C24H22N8O8Zn (space group P-1) / r²SCAN+rVV10 / a-axis hole effective mass: 3.0 m_0
Ca₂SiO₄ (space group P2₁/c) / r²SCAN / hole effective mass at 18° from the a axis: 8.5 m_0 / effective mass of holes in the b direction: 16 m_0 / mh* (18° from c*): 17 m_0
MgZnNiMnTi4O12 (space group P1) / r²SCAN+U / hole effective mass at 18° from the a axis: 13 m_0 / hole effective mass at 18 degrees from the crystallographic c direction: 28 m_0
C₃H₄N₃ORbS₃ (space group P1̄) / r²SCAN+rVV10 / hole effective mass at 2° from the a axis: 3.2 m_0 / hole effective mass at 7 degrees from the crystallographic c direction: 5.5 m_0
Rb4TlCl5 (space group I4/m) / r²SCAN+rVV10 / ab-plane hole mass: 42 m_0 / hole mass parallel to the c-axis: 0.45 m_0
CsPCl₆ (space group R3̄m) / r²SCAN+rVV10 / ab-plane hole mass: 3.1 m_0 / hole mass parallel to the c-axis: 1.6 m_0
C₁₄H₁₂F₂MnO₆ (space group P2₁/c) / r²SCAN+rVV10 / effective mass of holes in the b direction: 12 m_0
Sr₂V(PO₄)₃ (space group C2/c) / r²SCAN / effective mass of holes in the b direction: 3.9 m_0 / hole effective mass mh* at 12° from the (100) normal: 5.9 m_0 / hole effective mass at 12 degrees from the crystallographic c direction: 32 m_0
C₁₄H₁₀FN₃O (space group P1̄) / r²SCAN+rVV10 / hole effective mass at 6 degrees from the crystallographic c direction: 2.6 m_0 / hole effective mass mh* at 9° from the (100) normal: 9.1 m_0 / hole effective mass mh* at 8° from the b* axis: 26 m_0
β-GaO(OH) (space group Pmn21) / r²SCAN / hole mass parallel to the c-axis: 1.3 m_0 / a-axis hole effective mass: 6.0 m_0 / effective mass of holes in the b direction: 12 m_0
Cs₂TcBr₅Cl (space group I4mm) / r²SCAN+rVV10 / ab-plane hole mass: 1.9 m_0 / hole mass parallel to the c-axis: 5.8 m_0
NiN₂S₂ (space group C2/m) / r²SCAN+rVV10 / effective mass of holes in the b direction: 0.72 m_0 / a-axis hole effective mass: 0.80 m_0
KScO₂ (space group P6₃/mmc) / r²SCAN / ab-plane hole mass: 1.4 m_0 / hole mass parallel to the c-axis: 34 m_0
CsHgCrBr₆ (space group P312) / r²SCAN+U+rVV10 / ab-plane hole mass: 6.3 m_0 / hole mass parallel to the c-axis: 27 m_0
Ca₄Ta₂O₉ (space group P6₃/m) / r²SCAN / ab-plane hole mass: 3.8 m_0 / hole mass parallel to the c-axis: 21 m_0
Na4Ge2Se5 (space group P-1) / r²SCAN+rVV10 / hole effective mass at 11° from [110]: 1.6 m_0 / hole effective mass at 20° from [101̄]: 5.7 m_0 / hole effective mass at 6° from [11̄1]: 7.1 m_0
C14H23NO2 (space group P-1) / r²SCAN+rVV10 / a-axis hole effective mass: 1.9 m_0
RbCdMnBr₅ (space group C2/c) / r²SCAN+U+rVV10 / hole effective mass mh* at 7° from the (100) normal: 2.3 m_0 / hole effective mass at 7 degrees from the crystallographic c direction: 8.4 m_0 / effective mass of holes in the b direction: 27 m_0
BaMgCdBi₂ (space group P3m1) / r²SCAN+rVV10 / ab-plane hole mass: 0.23 m_0 / hole mass parallel to the c-axis: 0.51 m_0
Cs₃ScBi₂ (space group Ibam) / r²SCAN+rVV10 / hole mass parallel to the c-axis: 0.40 m_0 / a-axis hole effective mass: 0.49 m_0 / effective mass of holes in the b direction: 9.9 m_0
PbBiInCl₆ (space group P3̄1c) / r²SCAN+rVV10 / ab-plane hole mass: 0.89 m_0 / hole mass parallel to the c-axis: 0.69 m_0
Na₂MnTi₂Se₆ (space group C2/m) / r²SCAN / effective mass of holes in the b direction: 0.27 m_0 / a-axis hole effective mass: 0.59 m_0 / hole effective mass perpendicular to the ab plane: 20 m_0
ZnO (space group P3m1) / r²SCAN / ab-plane hole mass: 1.7 m_0 / hole mass parallel to the c-axis: 3.1 m_0 [experiment: ZnO (wurtzite, P63mc): hole mass 0.59 m_e (in the basal plane, A valence band), hole mass 0.59 m_e (along c, 300 K)]
C₅H₆N₆S₄ (space group P1̄) / r²SCAN+rVV10 / hole effective mass at 12° from [101]: 4.0 m_0 / hole effective mass mh* at 13° from the b* axis: 7.7 m_0 / hole effective mass at 28° from [111̄]: 21 m_0